{"formula": "Pb3CdTe3S", "sg": "Pmmm, orthorhombic", "xc": "GGA-PBEsol", "volume [Å³/atom]": 30.0}
{"formula": "NiTeSe", "sg": "P3m1, trigonal", "xc": "OFR2", "density of states within about 0.2 eV of the Fermi level [states/eV per atom]": 0.470, "mean Fermi velocity [10⁵ m/s]": 5.204}